Task: estimate the B2GP-PLYP-D3(BJ)//ωB97X-D3(BJ) result for the dissociation of gaseous WF$_2$(OH) into WF$_2$ and OH (remark: not checked against measurements; a ground state's spin is unsure).
Answer: bond dissociation energy at 0 K 4.32 eV

Task: estimate the GGA-PBEsol result for BN in F-43m (in shear on (111) along [1-10], other stresses relaxed) (remark: not checked against measurements; the crystal gives way abruptly).
Answer: engineering shear strain at the peak stress 31.5 %

Task: estimate the r²SCAN result for (O$_2$)_i in amorphous In–Ga–Zn–O (In:Ga:Zn = 4:1:1) (charge 0, as a triplet O2 molecule, with O bonded to Zn at 2.33 Å, and O bonded to no metal) (remark: a learned potential made the glass).
Answer: O-O bond length 1.214 Å, highest harmonic wavenumber of the defect's atoms, with the host held 1507 cm-1 and mean Bader charge of that O -0.07 e

Q: What does LAK on r2SCAN geometries give for a Zn atom (bonded to 4 O; to 5 O without the defect; 2.47 Å from the defect) at an O vacancy holding one H (charge +1; as H on metal; the missing O was bonded to 2 Ga and 2 Zn; nearest metals Ga at 1.9 Å, Zn at 2.1 Å, Zn at 2.5 Å, Ga at 3.0 Å and Zn at 3.1 Å) in amorphous InGaZnO_x (In/Ga/Zn molar ratio 1/3/6) (remark: such values missed their lab check; a learned potential made the glass)?
A: The quadrupole coupling C_Q of ⁶⁷Zn is 42.3 MHz.

Task: estimate the r2SCAN ΔSCF on r2SCAN+rVV10 geometries result for a Ga atom (bonded to 2 C and Cl) of gaseous chlorodimethylgallium (GaMe2Cl) (molecule in vacuo) (remark: its lab check passed, but lacked some of these elements; its calibration, in a metal, may not carry over).
Answer: core-level Ga 2p3/2 binding energy (from the vacuum level, calibrated to one measured line) 1124.21 eV

Q: What does harmonic transition-state theory on rev-vdW-DF2 give for the reaction Rh(acac)(CO)* → Rh(acac)* + CO* on Si-terminated MnP-type RhSi(011) (axes b < a < c) (acac: acetylacetonate) (remark: this method missed its lab check on barriers)?
A: The log10 of the forward rate constant in s⁻¹ (200 °C) is 1.9, the log10 of the forward rate constant in s⁻¹ (300 °C) is 3.7, the log10 of the forward rate constant in s⁻¹ (400 °C) is 4.9 and the log10 of the backward rate constant in s⁻¹ (300 °C, per site at unit coverages) is 4.8.

Q: What does r2SCAN molecular dynamics give for one impact of a neutral 5 eV H atom on Si(100)-(2×1), with one F on each dimer atom (incident along the normal, on a line that passes 1.31 Å from Si 2.5 Å below the top and 0.63 Å from Si 3.9 Å below the top, slab at 0 K, depths below the host's highest atom, negative above it) (remark: one trajectory, not a mean)?
A: The kinetic energy of the projectile (at 12.5 fs) is 5.27 eV, the kinetic energy of the projectile (at 14.4 fs) is 5.37 eV, the kinetic energy of the projectile (at 21.9 fs) is 0.38 eV, the kinetic energy of the projectile (at 30.6 fs) is 4.31 eV, the kinetic energy of the projectile (at 37.3 fs) is 3.97 eV and the kinetic energy of the projectile (at 46.4 fs) is 4.04 eV.

Task: estimate the transition-state theory on optB88-vdW//r2SCAN+rVV10 (no better than guessing on published processes) result for the initial uptake of bis(tert-butylimido)bis(dimethylamido)molybdenum after the inhibitor 3-hexyne (100 Pa; a layer with a one-molecule gap in each cell wherever it stays) on bare Mo(110) versus amorphous Si3N4 with 4.3 NH2 and 4.3 NH per nm² (precursor at 10 Pa) (remark: r2SCAN+rVV10 missed its lab check on sticking probabilities; first steps on ideal surfaces, not a film's selectivity; one patch of a glass that a learned potential made; the slab has a lower form; this approach missed its lab check on selectivity; uptake on Mo(110) is rough).
Answer: log10 of the uptake rate on Mo(110) over that on Si3N4 (150 °C) -32.2, log10 of the uptake rate on Mo(110) over that on Si3N4 (250 °C) -26.5 and log10 of the uptake rate on Mo(110) over that on Si3N4 (350 °C) -22.6

Q: What does ωB97X-D3(BJ) give for gaseous Al(OSiH3)⁺ (doublet, cation of: (siloxo)aluminium)?
A: The zero-point energy is 0.818 eV, the lowest harmonic wavenumber is 97 cm-1 and the highest harmonic wavenumber is 2321 cm-1.

Q: What does HISS give for Mg substituting for Hf in baddeleyite-type HfO$_2$ (net spin moment: 1 μB for charge -1, 0 μB for charge -2) (remark: one charge is never the lowest (negative U); the host also self-traps holes; such values missed their lab check)?
A: The vertical emission energy if radiative (hole capture at charge -2) is 0.18 eV and the vertical photoionization energy (hole release from charge -1) is 3.20 eV.

Task: estimate the binary-encounter-Bethe (BEB) theory on Hartree-Fock orbitals with an ωB97M-V threshold result for gaseous HOCO (name: hydroxyformyl radical) (remark: not checked against measurements).
Answer: total electron-impact ionization cross section at 12 eV 0.0826 Å², total electron-impact ionization cross section at 15 eV 0.252 Å², total electron-impact ionization cross section at 20 eV 0.839 Å², total electron-impact ionization cross section at 30 eV 2.21 Å², total electron-impact ionization cross section at 50 eV 3.67 Å² and total electron-impact ionization cross section at 70 eV 4.23 Å²

Task: estimate the r²SCAN result for TiP-type HfP (DFT-r2SCAN optimised crystal structure).
Answer: ballistic conductance per area (across the (0001) plane) 0.230 ×10¹⁵ S/m², ballistic conductance per area (across the (10-10) plane) 0.322 ×10¹⁵ S/m², ballistic conductance per area (across the (11-20) plane) 0.328 ×10¹⁵ S/m² and ballistic conductance per area (across the (10-11) plane) 0.317 ×10¹⁵ S/m²

Q: What does r2SCAN+rVV10 give for the etch step (*O)3TiF + H2O(g) → (*O)2TiF(OH)···*OH (H2O adding across the Ti-O back bond; Ti in place of the reacting Si atom) on α-cristobalite SiO2(101) with 4.9 single silanols per nm² (1.63 nm² cell) (remark: charges from the smooth valence density)?
A: The Bader charge of the reacting Ti atom at the transition state is 2.35 e and the Bader charge of the reacting H atom at the transition state is 0.67 e.

Q: What does r2SCAN+rVV10 give for a freestanding Hf$_{0.5}$Zr$_{0.5}$O$_2$ membrane with (101) faces and 5 cation layers, derived from the tetragonal P42/nmc polymorph (hkl relative to a 3.6 Å × 3.6 Å × 5.2 Å cell, alternating Hf and Zr cation planes, each surface covered with 1 HF per 45 Å² cell) (remark: not checked against measurements; sensitive to the arrangement of H)?
A: The mean cation Bader charge in cation layer 1 (counted from the face with the higher vacuum level) is 2.67 e, the mean cation Bader charge in cation layer 2 (counted from the face with the higher vacuum level) is 2.68 e, the mean cation Bader charge in cation layer 3 (counted from the face with the higher vacuum level) is 2.68 e, the mean cation Bader charge in cation layer 4 (counted from the face with the higher vacuum level) is 2.68 e and the mean cation Bader charge in cation layer 5 (counted from the face with the higher vacuum level) is 2.68 e.

Task: estimate the r²SCAN result for an O atom (bonded to 2 In and 2 Zn; 3.42 Å from the defect) at an O vacancy holding two H (charge 0; as two H on metals; the missing O was bonded to 3 In and 1 Ga; nearest metals Ga at 1.9 Å, In at 2.3 Å, In at 2.4 Å, In at 2.8 Å and In at 3.6 Å) in a-InGaZnO$_4$ at a low density of 5.53 g/cm³ (remark: such values missed their lab check; a learned potential made the glass; includes a lasting rearrangement of the glass).
Answer: quadrupole coupling C_Q of ¹⁷O 2.66 MHz and field-gradient asymmetry η 0.80

Task: estimate the r2SCAN+rVV10 result for (SH)_Se defect in isolated 1L 1T-PtSe$_2$ (remark: a lower bound, as the guest's own compounds aren't counted; not checked against measurements).
Answer: formation energy when neutral (Pt-rich, with S from α-S and H from H2 gas) 0.17 eV and formation energy when neutral (Se-rich, with S from α-S and H from H2 gas) 0.70 eV

Q: What does GGA-PBEsol give for C at the asymmetric 35.4° grain boundary (1 -4 1)/(-11 -4 5) (Σ27) in fcc Cu (lowest arrangement found, 4.92 solute atoms per nm²) (remark: not checked against measurements; a lower structure may exist)?
A: The segregation energy from its most stable site in bulk Cu (negative if bound) (mean per solute atom) is -1.22 eV.

Task: estimate the r2SCAN+rVV10 result for the reaction Mo(CO)6 → MoC6O6(NH2)* (in which the surface's Si-N bond parts, with what it took from the surface in brackets) on amorphous Si3N4 with 4.3 NH2 and 4.3 NH per nm² (1.16 nm² cell) (remark: one patch of a glass that a learned potential made; the slab has a lower form).
Answer: Bader charge of the reacting Si atom at the transition state 3.20 e, Bader charge of the reacting N atom at the transition state -1.21 e, Bader charge of the reacting C atom at the transition state 0.88 e and Bader charge of the reacting O atom at the transition state -1.35 e

Task: estimate the ωB97M-V/SMD//B3LYP-D4 with 12 explicit outer waters result for [RuO$_3$(OH)$_2$]2- in aqueous media (trigonal bipyramidal, triplet).
Answer: mean total intrinsic atomic orbital charge on the outer waters -0.64 e

Q: What does HSE06 on r2SCAN geometries give for an In atom (bonded to 6 O; 3.01 Å from the defect) at an O vacancy holding one H (charge -1; as H on metal; the missing O was bonded to 4 In; nearest metals Ga at 1.6 Å, In at 2.2 Å, In at 2.3 Å, In at 2.6 Å and In at 3.7 Å) in amorphous indium gallium oxide with an atomic In:Ga ratio of 3:1 (remark: such values missed their lab check, which had only other elements; a learned potential made the glass; it may ionize in a larger cell; metals trap two of the electrons, and in HSE06 such forms are almost never as stable as charge +1)?
A: The quadrupole coupling C_Q of ¹¹⁵In is 231 MHz.

Task: estimate the r²SCAN result for F on O's site in hexagonal La2O3 in P-3m1 (charge +1, on the O site with 6 La at 2.73 Å).
Answer: Bader charge of La (mean over 6 atoms 2.8 Å from the defect's centre) 2.09 e, Bader charge of O (mean over 6 atoms 3.1 Å from the defect's centre) -1.37 e, Bader charge of O (mean over 3 atoms 3.9 Å from the defect's centre) -1.44 e and Bader charge of O (mean over 6 atoms 5.1 Å from the defect's centre) -1.36 e

Task: estimate the PBE0-D3(BJ)//ωB97X-D3(BJ) result for the gas-phase dissociative ionization e⁻ + Te(SiMe3) → Te + SiMe3⁺ + 2 e⁻ (remark: not checked against measurements).
Answer: thermochemical threshold energy at 0 K 9.16 eV

Q: What does LDA + Landauer transport give for Mn-decorated Σ3 (112)[1$\bar{1}$0] coherent twin boundary of bcc Mo (on Mo sites, solute coverage 1.37 atoms/nm²) (remark: the same calculation in r2SCAN missed its lab check on pure metals' clean boundaries; the functionals differ widely on the added resistance; what a magnetic solute adds depends strongly on the functional; the functionals differ on the solute's moment; may not be converged)?
A: The specific resistance of one spin channel alone (spin up) is 1.37 fΩ m² and the specific resistance of one spin channel alone (spin down) is 1.28 fΩ m².

Task: estimate the r2SCAN+rVV10 result for a lone W atom on a free-standing graphene membrane with a divacancy, 4 of its perimeter carbon atoms being replaced by N (at the transition state for crossing the sheet) (remark: the spin state depends on the k-mesh).
Answer: Hirshfeld moment of W 2.01 μB and net spin moment 2 μB

Task: estimate the ωB97M-V/SMD//B3LYP-D4 result for the first TS in the Y-O bond-breaking reaction of HF$_2$⁻(aq) with the Y$_2$O$_3$ model cluster YF$_2$(H$_2$O)-OY(OH)$_2$(H$_2$O) (3 further explicit waters, etchant at 1 mol/L, a path on which the metal first binds the new group; at this point: Y-F forms).
Answer: Y-O Wiberg bond order (bond to the leaving group) 0.42, intrinsic atomic orbital charge on the central Y 1.51 e, intrinsic atomic orbital charge on the leaving O -0.85 e and Y-F Wiberg bond order (forming bond) 0.10

Q: What does r2SCAN-D4//PBE0-D3(BJ) give for the gas-phase reaction SbMe2(SiH3) → SbMe2 + SiH3?
A: The bond dissociation enthalpy at 298 K is 227.1 kJ/mol.

Q: What does B3LYP-D4/C-PCM give for the aqueous oxidation of the Si-Si bond of Si(OH)3-SiH2BH3⁻ (a cluster model of boron-doped silicon) by H2O2 (with 3 extra water molecules treated explicitly, 1 mol L⁻¹ etchant, oxidation via a multistep mechanism) (remark: this method missed its lab check; a lower path may exist)?
A: The Gibbs energy rise at 25 °C (between the two points that set ωB97M-V's barrier) is 111.0 kJ/mol.

Q: What does rev-vdW-DF2//r2SCAN+rVV10 give for the reaction Cl* + H* → HCl(g) (recombinative desorption) at the two atoms of one dimer (Si-Cl and Ge-H) on otherwise H-covered Si0.5Ge0.5(001)-2×1, strained to the lattice of Si (−2.0%) (2.36 nm² cell) (remark: not checked against measurements; one random arrangement of the alloy)?
A: The reaction energy (to the separated products) is 2.24 eV.

Task: estimate the r2SCAN on HSE06 geometries result for a defect pair of O substituting for C and a F interstitial defect in 4H-SiC (4H polytype, charge 0, spin 1/2, on the quasi-cubic site of C, about Cs symmetry, nucleus: Si with 4 C at 1.88 to 1.89 Å, 5.0 Å from the atom with the most spin, mean of 2 alike) (remark: the isotropic part lacks core polarization).
Answer: isotropic ²⁹Si hyperfine coupling a -24.6 MHz and axial ²⁹Si hyperfine coupling b (A∥ = a + 2b) -0.90 MHz

Task: estimate the HSE06 (partly with r2SCAN force constants) + T-matrix and Boltzmann transport result for Sb substituting for Ga in zincblende GaAs in F$\bar{4}$3m (N$_{defect}$ = 1e20 cm^-3, charge state +2, free-carrier scattering omitted) (remark: the same calculation in r2SCAN missed its lab check on dopants that give free carriers; the defect's scattering is probably a little low; the change in the bonds probably reaches beyond the atoms calculated; from a small supercell, whose images affect the defect strongly).
Answer: lattice thermal conductivity at 300 K (with only the defect's force-constant change) 39.6 W/(m K)

Task: estimate the RPBE//rev-vdW-DF2 result for the reaction cyclo[CH2CHCHCHCHCH]* → C6H6* + H* on Si-terminated tetragonal MoSi2(112) (remark: not checked against measurements).
Answer: reaction energy (each species adsorbed separately) -0.27 eV

Q: What does harmonic transition-state theory on r2SCAN+rVV10//rev-vdW-DF2 give for CO$_2$* → CO* + O* on Ru(10$\bar{1}$5) (remark: the same calculation in rev-vdW-DF2 missed its lab check on barriers)?
A: The log10 of the forward rate constant in s⁻¹ (200 °C) is 6.8, the log10 of the forward rate constant in s⁻¹ (300 °C) is 7.9, the log10 of the forward rate constant in s⁻¹ (400 °C) is 8.7, the log10 of the backward rate constant in s⁻¹ (300 °C, per site at unit coverages) is -1.2 and the log10 of the reaction probability per collision from the gas (300 °C) is 0.0.